First-principles data

At the MACE-MPA-0+D3(BJ) (machine-learned potential) level, SrCaSb (space group I4/mmm) shows a formation energy of -1.0 eV/atom.
According to PBEsol, In5AlN6 (space group Cmmm) has a formation energy of 0.0 eV/atom.
According to PET-OMAD-S (machine-learned potential), Ta3W4Mo (space group Pmm2) has a formation energy of 0.1 eV/atom.
At the HSE06 level, HgZn$_3$S$_2$Se$_2$ (space group Cmm2, #35) shows a formation energy of -0.7 eV/atom.
At the LDA level, SrAgNiZn (space group R3m, #160) (remark: doubtful: it includes the strain energy of another functional's geometry) shows a formation energy of -0.1 eV/atom.
According to r²SCAN, HfPt$_5$Al (space group P4/mmm, #123) has a formation energy of -1.0 eV/atom.
At the PET-OMat-S (machine-learned potential) level, Cu$_2$SiTeS$_2$ (space group Cc, #9) shows a formation energy of -0.3 eV/atom.
According to HSE06, SrZn$_2$AlSi (space group I4mm, #107) (remark: doubtful: it includes the strain energy of another functional's geometry) has a formation energy of -0.3 eV/atom.